First-principles data

DFT (r2SCAN) predicts that Er6MnTe2 (No. 189) has a heat of formation of -0.70 eV/atom.
DFT (r2SCAN) predicts that CHfInNb (No. 187) has a heat of formation of -0.68 eV/atom.
DFT (r2SCAN) gives Li2PdGa (F-43m) a heat of formation of -0.54 eV/atom.
DFT (r2SCAN) gives Ti2Ge (P-62m) a heat of formation of -0.67 eV/atom.
hybrid DFT (HSE06) predicts that Al3As4Ga (No. 215) has a heat of formation of -0.57 eV/atom.
DFT (r2SCAN) gives niobium iron antimonide half-Heusler a heat of formation of -0.25 eV/atom.
DFT (r2SCAN) gives fcc zinc (NSP calculation) a heat of formation of 0.03 eV/atom.
r2SCAN+rVV10 gives BiS2 (bismuth disulfide) (No. 12) a heat of formation of -0.37 eV/atom.
r2SCANh predicts that AsCuO4Pb (No. 2) has a heat of formation of -1.25 eV/atom.
r2SCAN+rVV10 predicts that Pt2Sn2Zn3 (No. 194) has a heat of formation of -0.47 eV/atom.
DFT (r2SCAN) gives ScNi2B2C (I4/mmm) a heat of formation of -0.54 eV/atom.
DFT (PBEsol) gives double perovskite Ca2InO6Ta a heat of formation of -2.78 eV/atom.